At the GGA-PBE level, HfN8Zr5 (I-4, No. 82) shows a ΔE_mix vs. I-43d Hf3N4 and I-43d Zr3N4 of 0.255 meV atom⁻¹.